Calculated properties

Task: estimate the r²SCAN result for the (110) LiCuIn4 surface [I4/mcm, tetragonal] (remark: on the second side of (110), next to Cu and In).
Answer: energy of H2's fragments side by side in r2SCAN 0.04 eV

Task: estimate the r²SCAN result for the (40-1) Fe2CoAl8 surface [C2/m, monoclinic] (remark: on the first side of (40−1), next to Al and Co).
Answer: energy of H2's fragments side by side in r2SCAN -1.17 eV

Q: What does r²SCAN give for the (110) Cu2CdGeTe4 surface [I-42m, tetragonal] (remark: on (110), next to Cd, Cu and Te)?
A: The energy of H2's fragments side by side in r2SCAN is 0.29 eV.

Task: estimate the r²SCAN result for the (102) LaSnO surface [P4/nmm, tetragonal] (remark: on the O side of (102), next to La and Sn).
Answer: energy of H2's fragments side by side in r2SCAN -0.82 eV

Task: estimate the r²SCAN result for the (10-2) Mg3Au6Zn surface [P2_1/m, monoclinic] (remark: on (10−2), next to Au and Mg).
Answer: energy of H2's fragments side by side in r2SCAN 0.11 eV

Task: estimate the r²SCAN result for the (001) MgAg4In surface [C2/m, monoclinic] (remark: on the MgAg2 side of (001), nearest to Ag).
Answer: energy of H2's fragments side by side in r2SCAN 0.02 eV

Task: estimate the r²SCAN result for the (001) surface of SrSc4Pd5 [P4/mmm] (remark: on (001), next to Pd, Sc and Sr).
Answer: energy of H2's fragments side by side in r2SCAN -0.71 eV

Task: estimate the r²SCAN result for the (100) HfZrP surface [Pnnm, orthorhombic] (remark: on (100), next to Hf and Zr).
Answer: energy of H2's fragments side by side in r2SCAN -2.27 eV